Computed values

At the TPSS level, In6WO12 (R-3, #148) (+3.6% [0001] uniaxial strain, lateral dimensions fixed) shows a hole mass (harmonic mean over directions) of 6.988 m_e, an energy relative to the unstrained cell of 11.44 meV/atom and a uniaxial stress, positive in tension of 8.311 GPa.